Zn4Hg2Se2TeS3 (#5) was studied in GGA-PBEsol (remark: without LO-TO splitting), where its highest optical phonon frequency at Γ equals 293 cm⁻¹.